Calculated properties

Task: estimate the HSE06 result for an O vacancy with Mg in place of Hf beside it near the interface of amorphous HfO2 on amorphous In2O3 (0.6 Å into the amorphous In2O3 from interface 1) (remark: one site in one model; shallow levels aren't counted; a nearby site is lower; a lower state of another sort isn't counted).
Answer: stable charge state at the VBM of amorphous In2O3 2 e and stable charge q with the Fermi energy at the amorphous In2O3 conduction-band edge 0.00 e